Relaxed structures from a DFT study of interstitial Ni at the threading edge (a-type) dislocation in GaN (P63mc)

They can include metastable forms and reference structures, such as a clean host or a free molecule. Learned potentials proposed many of the starting structures, and made any amorphous part.

The defect in the dipole's cell (Ga340N340Ni), relaxed in r2SCAN:
681
Lattice="27.1054 0 -0.0001 1.511 27.6512 -0.0001 0 0 10.3674" pbc="T T T"
Ga 19.521 1.545 0
Ga 16.191 1.607 0
Ga 22.858 1.598 0
Ga 12.817 1.775 0.001
Ga 26.25 1.761 0.001
Ga 2.558 1.944 0.001
Ga 9.424 1.954 0
Ga 4.122 4.739 0.001
Ga 7.866 4.756 0.002
Ga 17.975 9.808 0.001
Ga 21.073 9.776 0.001
Ga 14.909 9.938 0.001
Ga 24.163 9.852 0.001
Ga 27.196 10.04 0.001
Ga 11.895 10.127 0.001
Ga 19.52 12.55 0.001
Ga 22.578 12.572 0.001
Ga 16.489 12.682 0.001
Ga 25.595 12.754 0
Ga 13.498 12.89 0
Ga 10.525 13.119 0
Ga 4.454 13.261 -0.001
Ga 7.515 13.282 -0.001
Ga 18.029 15.402 -0.001
Ga 24.043 15.447 0
Ga 12.071 15.858 0.002
Ga 2.904 15.968 0.002
Ga 9.044 16.011 0.003
Ga 5.972 16.052 0.002
Ga 13.667 18.604 0.002
Ga 1.302 18.682 0.003
Ga 10.608 18.747 0.003
Ga 4.392 18.795 0.003
Ga 7.506 18.815 0.003
Ga 15.431 21.31 0.003
Ga 26.64 21.358 0.003
Ga 2.708 21.5 0.002
Ga 9.102 21.548 0.002
Ga 12.282 21.458 0.002
Ga 5.906 21.564 0.002
Ga 21.033 23.642 0.017
Ga 17.482 23.924 0.004
Ga 24.59 23.945 0.005
Ga 14.112 24.097 0.001
Ga 27.979 24.123 0.002
Ga 10.793 24.24 0.001
Ga 4.211 24.257 0.001
Ga 7.505 24.296 0.001
Ga 19.345 26.476 0.001
Ga 22.72 26.478 0.001
Ga 15.927 26.673 0.003
Ga 26.153 26.679 0.003
Ga 2.453 26.856 0.002
Ga 12.543 26.851 0.002
Ga 5.838 27.005 0
Ga 9.172 27.003 0
Ni 21.026 20.473 0.4
N 17.977 9.815 1.946
N 21.077 9.78 1.945
N 24.169 9.858 1.945
N 14.906 9.951 1.948
N 11.878 10.142 1.946
N 27.211 10.051 1.944
N 3.035 10.374 1.924
N 8.943 10.416 1.925
N 5.988 10.649 1.901
N 19.525 12.561 1.936
N 22.573 12.582 1.936
N 16.5 12.7 1.942
N 25.584 12.771 1.94
N 13.507 12.912 1.945
N 1.437 13.064 1.937
N 10.532 13.133 1.939
N 4.439 13.291 1.93
N 7.527 13.312 1.931
N 21.037 15.29 1.912
N 18.04 15.422 1.933
N 24.029 15.466 1.932
N 15.077 15.68 1.943
N 26.98 15.779 1.94
N 12.083 15.877 1.944
N 2.891 15.988 1.94
N 9.056 16.03 1.941
N 5.971 16.067 1.941
N 19.567 18.086 1.923
N 22.492 18.104 1.922
N 16.678 18.435 1.937
N 25.378 18.494 1.935
N 13.67 18.622 1.946
N 1.299 18.696 1.944
N 4.391 18.803 1.946
N 7.51 18.823 1.947
N 10.614 18.759 1.947
N 19.521 1.525 1.966
N 16.193 1.583 1.966
N 22.856 1.571 1.966
N 12.816 1.749 1.966
N 26.252 1.731 1.965
N 2.562 1.917 1.968
N 9.42 1.931 1.968
N 5.994 2.095 1.974
N 17.883 4.275 1.961
N 21.163 4.262 1.961
N 24.47 4.334 1.961
N 14.588 4.369 1.962
N 0.729 4.497 1.964
N 11.243 4.536 1.965
N 4.168 4.711 1.972
N 7.818 4.729 1.973
N 19.524 7.008 1.954
N 22.731 7.03 1.954
N 16.324 7.072 1.955
N 25.953 7.144 1.955
N 13.122 7.21 1.956
N 2.092 7.36 1.953
N 9.893 7.412 1.954
N 5.212 7.796 1.952
N 6.78 7.807 1.952
N 18.524 21.156 1.953
N 23.529 21.179 1.953
N 15.444 21.308 1.957
N 26.626 21.351 1.957
N 2.704 21.493 1.954
N 9.105 21.545 1.954
N 12.288 21.456 1.954
N 5.906 21.559 1.954
N 21.031 23.621 1.99
N 17.488 23.89 1.97
N 24.583 23.906 1.97
N 14.116 24.073 1.962
N 27.976 24.093 1.962
N 4.209 24.235 1.961
N 10.797 24.221 1.961
N 7.506 24.279 1.961
N 19.348 26.451 1.973
N 22.717 26.451 1.973
N 15.931 26.641 1.968
N 26.15 26.641 1.967
N 2.45 26.824 1.965
N 12.546 26.823 1.965
N 5.834 26.978 1.967
N 9.177 26.978 1.967
Ga 19.851 19.904 2.49
Ga 22.207 19.923 2.49
Ga 17.85 0.666 2.593
Ga 21.192 0.665 2.593
Ga 14.469 0.83 2.594
Ga 24.588 0.828 2.595
Ga 0.891 1.008 2.595
Ga 11.081 1.011 2.595
Ga 4.309 1.18 2.592
Ga 7.679 1.181 2.592
Ga 16.219 3.434 2.592
Ga 19.52 3.375 2.593
Ga 22.829 3.42 2.592
Ga 12.881 3.59 2.593
Ga 26.185 3.568 2.593
Ga 2.483 3.756 2.597
Ga 9.498 3.773 2.597
Ga 5.995 3.973 2.598
Ga 17.909 6.12 2.593
Ga 21.134 6.105 2.593
Ga 14.687 6.214 2.592
Ga 24.371 6.176 2.592
Ga 0.527 6.333 2.591
Ga 11.45 6.377 2.592
Ga 3.818 6.533 2.593
Ga 8.175 6.555 2.594
Ga 19.52 8.848 2.595
Ga 16.403 8.914 2.596
Ga 22.649 8.868 2.595
Ga 25.756 8.98 2.596
Ga 13.324 9.054 2.596
Ga 1.7 9.185 2.597
Ga 10.291 9.245 2.597
Ga 4.611 9.552 2.59
Ga 7.378 9.569 2.59
Ga 17.979 11.647 2.594
Ga 21.057 11.609 2.593
Ga 24.131 11.69 2.594
Ga 14.943 11.794 2.595
Ga 27.154 11.892 2.593
Ga 11.945 11.993 2.593
Ga 3.009 12.194 2.592
Ga 8.973 12.237 2.593
Ga 5.989 12.404 2.592
Ga 19.511 14.377 2.589
Ga 22.575 14.398 2.588
Ga 16.492 14.532 2.593
Ga 25.589 14.601 2.592
Ga 13.518 14.76 2.592
Ga 1.443 14.894 2.592
Ga 10.526 14.964 2.593
Ga 4.45 15.094 2.595
Ga 7.507 15.116 2.595
Ga 21.037 17.075 2.579
Ga 18.037 17.238 2.591
Ga 24.033 17.28 2.591
Ga 15.114 17.526 2.59
Ga 26.953 17.614 2.59
Ga 12.103 17.714 2.593
Ga 2.872 17.81 2.594
Ga 5.956 17.887 2.594
Ga 9.048 17.853 2.594
Ga 16.921 20.254 2.603
Ga 25.143 20.306 2.604
Ga 1.154 20.519 2.594
Ga 13.82 20.453 2.594
Ga 4.323 20.63 2.593
Ga 10.674 20.589 2.592
Ga 7.503 20.651 2.593
Ga 19.131 22.915 2.594
Ga 22.934 22.935 2.595
Ga 15.736 23.126 2.588
Ga 26.343 23.164 2.589
Ga 2.578 23.32 2.59
Ga 12.417 23.286 2.59
Ga 5.869 23.391 2.591
Ga 9.138 23.378 2.591
Ga 21.031 25.533 2.591
Ga 17.589 25.722 2.595
Ga 24.482 25.735 2.596
Ga 14.195 25.904 2.593
Ga 27.896 25.921 2.594
Ga 4.173 26.072 2.592
Ga 7.505 26.12 2.591
Ga 10.83 26.061 2.592
N 17.913 6.124 4.546
N 21.127 6.111 4.546
N 14.712 6.214 4.545
N 24.347 6.181 4.545
N 0.446 6.325 4.541
N 11.535 6.364 4.542
N 3.561 6.492 4.521
N 8.438 6.511 4.522
N 19.517 8.842 4.539
N 16.405 8.904 4.539
N 22.642 8.863 4.538
N 13.342 9.039 4.538
N 25.74 8.969 4.536
N 1.662 9.166 4.532
N 10.333 9.221 4.534
N 4.539 9.537 4.502
N 7.453 9.554 4.503
N 17.969 11.632 4.533
N 21.056 11.597 4.532
N 24.139 11.675 4.532
N 14.937 11.779 4.536
N 27.159 11.879 4.533
N 11.941 11.973 4.536
N 3.005 12.189 4.523
N 8.979 12.231 4.525
N 5.99 12.368 4.512
N 19.501 14.354 4.521
N 22.586 14.376 4.521
N 16.49 14.525 4.531
N 25.594 14.596 4.53
N 13.512 14.742 4.537
N 1.449 14.885 4.531
N 10.52 14.953 4.534
N 4.456 15.078 4.528
N 7.5 15.099 4.529
N 21.038 17.021 4.495
N 18.075 17.247 4.518
N 23.999 17.291 4.517
N 15.135 17.513 4.536
N 26.933 17.607 4.533
N 12.11 17.704 4.539
N 2.865 17.802 4.537
N 9.045 17.844 4.538
N 5.952 17.881 4.537
N 20.237 19.871 4.473
N 21.823 19.882 4.472
N 13.881 20.448 4.549
N 28.201 20.518 4.548
N 4.305 20.633 4.546
N 10.69 20.588 4.547
N 7.502 20.654 4.546
N 17.846 0.69 4.561
N 21.196 0.691 4.561
N 14.469 0.852 4.558
N 24.587 0.854 4.557
N 0.889 1.036 4.558
N 11.083 1.034 4.559
N 4.313 1.212 4.563
N 7.674 1.211 4.563
N 19.52 3.391 4.554
N 22.827 3.439 4.554
N 16.219 3.45 4.554
N 12.889 3.604 4.554
N 26.176 3.587 4.554
N 2.469 3.771 4.561
N 9.512 3.784 4.561
N 5.995 4.032 4.574
N 17.104 20.246 4.551
N 24.963 20.301 4.551
N 19.195 22.937 4.565
N 22.872 22.958 4.565
N 15.766 23.133 4.555
N 26.314 23.175 4.555
N 2.566 23.334 4.553
N 12.427 23.297 4.553
N 5.866 23.404 4.552
N 9.14 23.39 4.552
N 21.032 25.568 4.57
N 17.597 25.74 4.563
N 24.474 25.757 4.562
N 14.2 25.924 4.558
N 27.89 25.946 4.558
N 4.174 26.098 4.557
N 7.505 26.14 4.556
N 10.828 26.083 4.557
Ga 4.885 7.714 5.087
Ga 7.111 7.729 5.088
Ga 19.521 1.547 5.184
Ga 16.19 1.609 5.184
Ga 22.859 1.599 5.184
Ga 12.818 1.771 5.184
Ga 26.249 1.757 5.185
Ga 2.556 1.941 5.184
Ga 9.425 1.951 5.184
Ga 5.995 2.128 5.181
Ga 17.883 4.289 5.182
Ga 21.161 4.278 5.182
Ga 14.594 4.383 5.181
Ga 24.463 4.353 5.181
Ga 0.709 4.511 5.179
Ga 11.263 4.546 5.178
Ga 4.121 4.738 5.185
Ga 7.866 4.756 5.186
Ga 19.522 7.013 5.183
Ga 22.718 7.035 5.182
Ga 16.336 7.074 5.182
Ga 25.908 7.146 5.18
Ga 13.168 7.208 5.179
Ga 1.945 7.352 5.18
Ga 10.043 7.401 5.18
Ga 17.975 9.808 5.185
Ga 21.074 9.775 5.185
Ga 14.911 9.942 5.185
Ga 24.164 9.852 5.186
Ga 27.194 10.044 5.185
Ga 11.896 10.128 5.185
Ga 3.013 10.373 5.179
Ga 8.969 10.414 5.18
Ga 5.99 10.573 5.168
Ga 19.519 12.548 5.185
Ga 22.579 12.57 5.186
Ga 16.495 12.692 5.185
Ga 25.589 12.764 5.184
Ga 13.5 12.893 5.184
Ga 1.445 13.055 5.183
Ga 10.526 13.121 5.184
Ga 4.453 13.263 5.183
Ga 7.515 13.283 5.183
Ga 21.038 15.264 5.189
Ga 18.05 15.422 5.184
Ga 24.022 15.467 5.184
Ga 15.074 15.661 5.185
Ga 26.985 15.765 5.184
Ga 12.076 15.86 5.186
Ga 2.899 15.971 5.186
Ga 9.045 16.012 5.187
Ga 5.97 16.053 5.186
Ga 19.643 18.099 5.175
Ga 22.42 18.118 5.176
Ga 16.719 18.411 5.193
Ga 25.341 18.473 5.193
Ga 13.69 18.603 5.188
Ga 1.281 18.681 5.188
Ga 10.617 18.746 5.188
Ga 4.383 18.795 5.187
Ga 7.506 18.815 5.187
Ga 18.824 21.112 5.186
Ga 23.235 21.137 5.185
Ga 15.547 21.292 5.181
Ga 26.527 21.34 5.181
Ga 2.671 21.494 5.184
Ga 9.111 21.546 5.185
Ga 12.321 21.452 5.184
Ga 5.897 21.562 5.185
Ga 21.031 23.689 5.199
Ga 17.511 23.896 5.19
Ga 24.561 23.916 5.191
Ga 14.13 24.083 5.185
Ga 27.962 24.108 5.186
Ga 10.8 24.234 5.184
Ga 4.204 24.251 5.184
Ga 7.506 24.292 5.184
Ga 19.345 26.485 5.187
Ga 22.72 26.487 5.187
Ga 15.934 26.664 5.187
Ga 26.146 26.669 5.187
Ga 2.448 26.85 5.186
Ga 12.548 26.845 5.185
Ga 5.836 27.002 5.184
Ga 9.173 27 5.184
N 19.521 1.524 7.149
N 12.816 1.749 7.149
N 26.252 1.73 7.149
N 17.883 4.275 7.144
N 21.163 4.262 7.144
N 24.47 4.334 7.145
N 14.589 4.369 7.146
N 0.729 4.497 7.147
N 11.243 4.536 7.148
N 19.524 7.009 7.138
N 22.731 7.031 7.138
N 16.324 7.073 7.139
N 25.952 7.144 7.139
N 13.122 7.21 7.14
N 2.092 7.36 7.136
N 9.893 7.412 7.137
N 5.212 7.796 7.135
N 6.78 7.807 7.136
N 17.978 9.817 7.13
N 21.077 9.782 7.129
N 24.169 9.86 7.129
N 14.906 9.952 7.131
N 11.878 10.142 7.13
N 27.21 10.052 7.127
N 3.035 10.374 7.108
N 8.943 10.416 7.109
N 5.988 10.649 7.085
N 19.526 12.566 7.121
N 22.572 12.587 7.12
N 16.501 12.703 7.125
N 25.583 12.774 7.122
N 13.507 12.912 7.129
N 1.437 13.064 7.121
N 10.532 13.133 7.123
N 4.439 13.291 7.114
N 7.527 13.312 7.114
N 21.037 15.304 7.11
N 18.043 15.429 7.114
N 24.026 15.473 7.113
N 15.077 15.682 7.128
N 26.979 15.78 7.124
N 12.083 15.878 7.127
N 2.89 15.988 7.123
N 9.056 16.03 7.125
N 5.971 16.067 7.124
N 19.568 18.122 7.08
N 22.491 18.14 7.081
N 16.678 18.436 7.126
N 25.379 18.494 7.125
N 13.671 18.621 7.129
N 1.298 18.695 7.127
N 4.39 18.803 7.129
N 7.51 18.823 7.13
N 10.615 18.759 7.13
N 18.572 21.142 7.103
N 23.481 21.164 7.103
N 15.454 21.31 7.123
N 26.616 21.353 7.122
N 2.7 21.492 7.133
N 9.106 21.545 7.136
N 12.292 21.456 7.133
N 5.905 21.559 7.136
N 14.116 24.072 7.145
N 27.975 24.092 7.145
N 4.208 24.234 7.144
N 10.798 24.221 7.144
N 7.506 24.279 7.144
N 2.45 26.823 7.148
N 12.546 26.823 7.148
N 16.194 1.583 7.151
N 22.856 1.57 7.151
N 2.562 1.917 7.151
N 9.42 1.931 7.151
N 5.995 2.095 7.158
N 4.168 4.711 7.156
N 7.818 4.729 7.157
N 21.031 23.619 7.178
N 17.489 23.884 7.153
N 24.581 23.9 7.153
N 19.349 26.449 7.159
N 22.715 26.45 7.159
N 15.932 26.64 7.15
N 26.149 26.64 7.15
N 5.833 26.978 7.15
N 9.177 26.978 7.15
Ga 19.899 19.938 7.746
Ga 22.158 19.955 7.746
Ga 17.851 0.664 7.777
Ga 21.192 0.663 7.777
Ga 14.469 0.829 7.777
Ga 24.588 0.827 7.777
Ga 0.891 1.008 7.778
Ga 11.081 1.011 7.778
Ga 4.309 1.18 7.775
Ga 7.679 1.181 7.775
Ga 16.219 3.434 7.776
Ga 19.52 3.375 7.776
Ga 22.829 3.419 7.776
Ga 12.882 3.59 7.777
Ga 26.185 3.568 7.777
Ga 2.483 3.757 7.781
Ga 9.498 3.773 7.781
Ga 5.995 3.973 7.781
Ga 17.909 6.12 7.777
Ga 21.134 6.105 7.776
Ga 14.688 6.215 7.776
Ga 24.371 6.176 7.776
Ga 0.527 6.334 7.775
Ga 11.45 6.377 7.775
Ga 3.818 6.533 7.776
Ga 8.175 6.555 7.778
Ga 19.52 8.848 7.778
Ga 16.403 8.915 7.779
Ga 22.648 8.869 7.778
Ga 25.755 8.981 7.779
Ga 13.324 9.054 7.78
Ga 1.7 9.185 7.78
Ga 10.291 9.245 7.781
Ga 4.611 9.552 7.774
Ga 7.378 9.569 7.774
Ga 17.98 11.65 7.778
Ga 21.057 11.611 7.777
Ga 24.13 11.692 7.777
Ga 14.944 11.795 7.778
Ga 27.153 11.893 7.776
Ga 11.945 11.993 7.777
Ga 3.009 12.194 7.776
Ga 8.973 12.237 7.776
Ga 5.989 12.404 7.776
Ga 19.51 14.384 7.774
Ga 22.576 14.405 7.774
Ga 16.495 14.536 7.774
Ga 25.586 14.605 7.773
Ga 13.519 14.76 7.776
Ga 1.443 14.894 7.776
Ga 10.526 14.965 7.777
Ga 4.449 15.094 7.778
Ga 7.507 15.116 7.778
Ga 21.036 17.111 7.751
Ga 18.053 17.251 7.767
Ga 24.017 17.294 7.768
Ga 15.115 17.527 7.777
Ga 26.952 17.615 7.778
Ga 12.103 17.715 7.776
Ga 2.872 17.81 7.778
Ga 5.956 17.888 7.777
Ga 9.048 17.853 7.777
Ga 16.939 20.265 7.757
Ga 25.124 20.316 7.757
Ga 1.147 20.521 7.768
Ga 13.826 20.455 7.767
Ga 4.322 20.63 7.773
Ga 10.675 20.589 7.772
Ga 7.503 20.651 7.774
Ga 19.128 22.9 7.784
Ga 22.936 22.92 7.783
Ga 15.735 23.124 7.77
Ga 26.344 23.162 7.771
Ga 2.578 23.319 7.772
Ga 12.416 23.285 7.772
Ga 5.869 23.391 7.774
Ga 9.138 23.378 7.773
Ga 21.031 25.523 7.78
Ga 17.589 25.718 7.775
Ga 24.482 25.731 7.775
Ga 14.195 25.904 7.775
Ga 27.896 25.921 7.775
Ga 4.173 26.072 7.775
Ga 7.505 26.12 7.774
Ga 10.83 26.061 7.775
N 17.849 0.684 9.745
N 21.193 0.685 9.745
N 14.467 0.859 9.741
N 24.589 0.861 9.74
N 0.891 1.041 9.742
N 11.081 1.038 9.742
N 4.314 1.215 9.746
N 7.673 1.214 9.746
N 16.22 3.449 9.738
N 19.52 3.389 9.738
N 22.826 3.438 9.737
N 12.889 3.607 9.737
N 26.177 3.59 9.737
N 2.47 3.772 9.745
N 9.512 3.786 9.745
N 17.914 6.123 9.73
N 21.127 6.111 9.73
N 14.712 6.214 9.729
N 24.346 6.18 9.728
N 0.446 6.325 9.725
N 11.534 6.364 9.726
N 3.561 6.492 9.705
N 8.438 6.512 9.706
N 19.517 8.842 9.723
N 16.405 8.903 9.723
N 22.642 8.862 9.722
N 13.34 9.036 9.721
N 25.739 8.968 9.72
N 1.663 9.164 9.715
N 10.333 9.22 9.717
N 4.54 9.536 9.685
N 7.454 9.553 9.686
N 17.97 11.632 9.717
N 21.056 11.598 9.716
N 24.138 11.675 9.716
N 14.933 11.772 9.719
N 27.163 11.872 9.716
N 11.939 11.971 9.72
N 3.007 12.187 9.707
N 8.978 12.229 9.708
N 5.99 12.367 9.696
N 19.5 14.359 9.706
N 22.588 14.38 9.706
N 16.474 14.508 9.713
N 25.61 14.578 9.711
N 13.504 14.736 9.72
N 1.457 14.879 9.714
N 10.516 14.95 9.717
N 4.459 15.076 9.712
N 7.5 15.097 9.712
N 21.037 17.062 9.678
N 18.022 17.207 9.697
N 24.051 17.251 9.697
N 15.104 17.504 9.72
N 26.963 17.598 9.718
N 12.094 17.699 9.722
N 2.88 17.798 9.719
N 9.04 17.841 9.721
N 5.956 17.879 9.72
N 19.692 19.836 9.696
N 22.369 19.858 9.697
N 16.892 20.258 9.711
N 25.173 20.315 9.711
N 13.809 20.449 9.725
N 1.165 20.52 9.724
N 4.326 20.632 9.727
N 10.667 20.588 9.728
N 7.501 20.653 9.728
N 15.735 23.145 9.742
N 26.345 23.188 9.742
N 2.579 23.34 9.737
N 12.414 23.302 9.737
N 5.869 23.407 9.735
N 9.136 23.392 9.735
N 17.586 25.757 9.742
N 24.486 25.774 9.742
N 14.192 25.935 9.74
N 27.898 25.957 9.74
N 4.177 26.103 9.74
N 7.505 26.143 9.739
N 10.825 26.088 9.741
N 5.996 4.033 9.757
N 19.122 22.937 9.753
N 22.944 22.961 9.752
N 21.032 25.538 9.758
Ga 4.885 7.713 10.27
Ga 7.111 7.729 10.271
Ga 5.995 2.13 10.365
Ga 17.883 4.289 10.366
Ga 21.161 4.277 10.366
Ga 14.595 4.383 10.364
Ga 24.463 4.352 10.364
Ga 0.71 4.513 10.362
Ga 11.263 4.547 10.362
Ga 19.523 7.013 10.366
Ga 22.718 7.035 10.366
Ga 16.336 7.073 10.365
Ga 25.908 7.145 10.363
Ga 13.168 7.206 10.363
Ga 1.946 7.351 10.364
Ga 10.043 7.401 10.364
Ga 3.013 10.372 10.363
Ga 8.969 10.413 10.363
Ga 5.99 10.572 10.352
Ga 1.448 13.051 10.366
Ga 21.038 15.283 10.356
Ga 15.065 15.655 10.366
Ga 26.994 15.759 10.366
Ga 19.576 18.064 10.365
Ga 22.485 18.085 10.364
Ga 16.683 18.41 10.361
Ga 25.376 18.473 10.361
Ga 18.511 21.146 10.358
Ga 23.545 21.173 10.36
